Simulation summary

HSE06 gives La at the Sr position (14-fold site) in Sr5As3 (space group P63/mcm, no. 193) (1 in 30) an electronic DOS in a window of about ±0.4 eV centered on the Fermi energy of 0.195 states/eV per atom.
HSE06 gives YScN2 (space group I41/amd, no. 141) an E_f of -1.9 eV per atom.
TASK gives Ca2MnBiO6 (space group C2/m, no. 12) a net magnetic moment μ of 0.4 Bohr magnetons per atom.
LDA gives Pb3Hg3SeS5 (space group Cm) (remark: doubtful: it includes the strain energy of another functional's geometry) an E_f of -0.5 eV per atom.